Calculated properties

| Crystal | Symmetry | Case | Method | Remark | Result |
|---|---|---|---|---|---|
| wurtzite aluminum nitride | P63mc | silicon-for-aluminum substitution adjacent to a nitrogen-site vacancy, M_tot = 0 μ_B at q = +2, M_tot = 1 μ_B at q = +1 | DD-r2SCAN | the pair isn't bound at some charges | mass-weighted displacement ΔQ between the charge states (+2/+1) 2.09 amu^½ Å; largest displacement of an atom between the charge states (+2/+1) 0.24 Å |
| ordered Hf0.5Zr0.5O2 | Pc | germanium-for-hafnium substitution, M_tot = 0 μ_B at q = 0, M_tot = 1 μ_B at q = -1 | DD-r2SCAN | one charge is never the lowest (negative U) | mass-weighted displacement ΔQ between the charge states (0/-1) 4.89 amu^½ Å; largest displacement of an atom between the charge states (0/-1) 0.66 Å |
| interstitial O near the interface of amorphous Al2O3 on amorphous In3GaZn2O8 | - | 2.2 Å into the amorphous Al2O3 from interface 1, bonded to 1 Al + 1 In + 1 O at charge +2, bonded to 2 Al + 1 In at charge -2 | HSE06 | one site in one model; one charge is only metastable; the glass itself may hold the carrier; this method missed its lab check; includes rebonding | mass-weighted displacement ΔQ between the charge states (+2/+1) 8.7 amu^½ Å |
| 3C-silicon carbide | F-43m | tungsten-for-silicon substitution, M_tot = 1 μ_B at q = +1, M_tot = 2 μ_B at q = 0 | HSE06 | - | mass-weighted displacement ΔQ between the charge states (+1/0) 0.58 amu^½ Å; largest displacement of an atom between the charge states (+1/0) 0.05 Å |
| monoclinic ZrO2 | P21/c | interstitial C, net spin 1 μB at charge +3 and 0 μB at charge +2, in a metastable form at charge +2 | HSE06 | one charge is never the lowest (negative U) | mass-weighted displacement ΔQ between the charge states (+3/+2) 2.56 amu^½ Å; largest displacement of an atom between the charge states (+3/+2) 0.31 Å |
| alpha-aluminum oxide | - | cobalt-for-aluminum substitution, M_tot = 3 μ_B at q = -1, M_tot = 2 μ_B at q = -2 | HISS | - | mass-weighted displacement ΔQ between the charge states (-1/-2) 1.08 amu^½ Å; largest displacement of an atom between the charge states (-1/-2) 0.07 Å |
| InGaZnO4 (IGZO) | P2/m | tin-for-gallium substitution adjacent to an indium-site vacancy, cation-ordered structure, In site coordinated by 6 O, average distance 2.19 Å, total magnetic moment 2 μB for q = +2 and 1 μB for q = +1 | r2SCAN | the same atoms are lower as another defect; one charge would lose its carrier to a band | mass-weighted displacement ΔQ between the charge states (+2/+1) 1.81 amu^½ Å; largest displacement of an atom between the charge states (+2/+1) 0.11 Å |
| anatase (titania) | - | titanium-site vacancy, M_tot = 1 μ_B at q = -3, M_tot = 0 μ_B at q = -4 | DD-r2SCAN | one charge is never the lowest (negative U) | mass-weighted displacement ΔQ between the charge states (-3/-4) 2.33 amu^½ Å; largest displacement of an atom between the charge states (-3/-4) 0.19 Å |
| silicon-I | - | substitutional bismuth atom adjacent to nitrogen at an interstitial site, M_tot = 1 μ_B at q = +1, M_tot = 0 μ_B at q = 0 | DD-r2SCAN | - | mass-weighted displacement ΔQ between the charge states (+1/0) 3.79 amu^½ Å; largest displacement of an atom between the charge states (+1/0) 0.21 Å |
| O_i near SiO2/4H-SiC on the polar (0001) and (0001̄) faces (model 3) | - | interface 1, SiO2 against the Si face ((0001)) of 4H-SiC, 4.6 Å into the 4H-SiC, bonded to 1 C and 1 Si when charged 0, to 3 Si when charged -2 | HSE06 | one site in one model; this method missed its lab check; includes rebonding | mass-weighted displacement ΔQ between the charge states (0/-2) 7.6 amu^½ Å |
| monoclinic hafnia | - | niobium-for-hafnium substitution adjacent to a silicon-for-hafnium substitution, overall spin moment 2 μB when the defect charge is -1, 1 μB when it is -2, metastable arrangement when it is -1 | HSE06 | may be a broken-symmetry spin state | mass-weighted displacement ΔQ between the charge states (-1/-2) 1.45 amu^½ Å; largest displacement of an atom between the charge states (-1/-2) 0.13 Å |
| wurtzite gallium(III) nitride | P63mc | lithium-for-gallium substitution adjacent to fluorine at an interstitial site, M_tot = 0 μ_B at q = +1, M_tot = 1 μ_B at q = 0 | r2SCAN | the same atoms are lower as another defect; the spin is unsure; may be a broken-symmetry spin state; one charge would lose its carrier to a band | mass-weighted displacement ΔQ between the charge states (+1/0) 2.72 amu^½ Å; largest displacement of an atom between the charge states (+1/0) 0.45 Å |
| β-silicon nitride | - | oxygen-for-nitrogen substitution adjacent to a nitrogen-site vacancy, on N bonded to 3 Si at 1.73 Å on average and N bonded to 3 Si at 1.74 Å on average, magnetization 1 μB per cell at charge -1 and 0 μB per cell at charge -2 | HISS | - | mass-weighted displacement ΔQ between the charge states (-1/-2) 2.22 amu^½ Å; largest displacement of an atom between the charge states (-1/-2) 0.38 Å |
| A-lanthana | - | carbon-for-lanthanum substitution, overall spin moment 0 μB when the defect charge is -1, 1 μB when it is -2, metastable arrangement when it is -1 | r2SCAN | it has rearranged away from the named sites; one charge is never the lowest (negative U); the same atoms are lower as another defect | mass-weighted displacement ΔQ between the charge states (-1/-2) 2.92 amu^½ Å; largest displacement of an atom between the charge states (-1/-2) 0.24 Å |
| bixbyite indium(III) oxide | Ia-3 | silver-for-indium substitution, at the In site with 6 O neighbors (average distance 2.19 Å), spin moment 1 μB in the +1 charge state and 0 μB in the 0 charge state, with the +1 charge state in a metastable structure | DD-r2SCAN | - | mass-weighted displacement ΔQ between the charge states (+1/0) 2.03 amu^½ Å; largest displacement of an atom between the charge states (+1/0) 0.20 Å |
| quartz (silicon dioxide) | P3221 | carbon-for-oxygen substitution adjacent to copper at an interstitial site, overall spin moment 1 μB when the defect charge is 0, 0 μB when it is -1, metastable arrangement when it is -1 | r2SCAN | - | mass-weighted displacement ΔQ between the charge states (0/-1) 2.16 amu^½ Å; largest displacement of an atom between the charge states (0/-1) 0.26 Å |
| diamond (carbon) | - | substitutional lithium atom, M_tot = 2 μ_B at q = +1, M_tot = 3 μ_B at q = 0 | HSE06 | the spin is unsure | mass-weighted displacement ΔQ between the charge states (+1/0) 1.45 amu^½ Å; largest displacement of an atom between the charge states (+1/0) 0.51 Å |
| an As vacancy near the interface of pseudomorphic In0.5Al0.5As on In0.5Ga0.5As(001) | - | 3.7 Å into the In0.5Ga0.5As from interface 1, at a site bonded to 2 Ga + 2 In | HSE06 | one site in one model; one charge is only metastable; the defect moves or rebonds away from this site; not converged with the cell's size; this method missed its lab check; includes rebonding | mass-weighted displacement ΔQ between the charge states (-1/-3) 12.7 amu^½ Å |
| zircon (ZrSiO4) | - | zirconium-site vacancy, M_tot = 2 μ_B at q = +2, M_tot = 1 μ_B at q = +1 | DD-r2SCAN | - | mass-weighted displacement ΔQ between the charge states (+2/+1) 2.48 amu^½ Å; largest displacement of an atom between the charge states (+2/+1) 0.19 Å |
| MgO (magnesia) | Fm-3m | titanium-for-magnesium substitution, M_tot = 0 μ_B at q = +2, M_tot = 1 μ_B at q = +1 | DD-r2SCAN | - | mass-weighted displacement ΔQ between the charge states (+2/+1) 1.18 amu^½ Å; largest displacement of an atom between the charge states (+2/+1) 0.12 Å |
| interstitial hydrogen close to the interface of a-Al2O3 on 1L MoS2 | - | 2.4 Å from interface 1 in a-Al2O3, bonded to 1 O for q = +1 and to 1 H for q = -1 | HSE06+D3(BJ) | one site in one model; one charge is only metastable; its depth differs with its charge; this method missed its lab check; includes rebonding | mass-weighted displacement ΔQ between the charge states (+1/0) 4.3 amu^½ Å |